DFT results

Ga3PAsSb (space group P3m1), Te atom occupying a Sb lattice site, 1/4 substitution by DFT (PBE) (remark: doubtful: it includes the strain energy of another functional's geometry) → substitution energy 0.1 eV
Cd5S3Se2 (space group R3m), Sb atom occupying a Se lattice site (site 1 of 2), 16.7% Sb doping by DFT (PBEsol) (remark: doubtful: the moment doesn't fit the electron count, so bands are partly filled on this k-mesh) → net spin moment of the cell 0.687 μB, largest spin moment on one atom 0.148 μB
LaY2ScO6 (space group R3) by HSE06 hybrid DFT (remark: doubtful: it includes the strain energy of another functional's geometry) → energy of mixing from Y3ScO6 and La3ScO6 in the R3 structure -8.378 meV/atom
aluminium nitride (AlN), (11-20)-oriented surface, 4.7 Å thick film by DFT (PBE) → surface energy 2.3 J/m²